First-principles data

Crystal, Symmetry, Method, Atomic volume [Å3/atom]
MgZn3O4, Cmcm, SevenNet-l3i5 (machine-learned potential), 13
Sr3Ni, P6322, HSE06, 42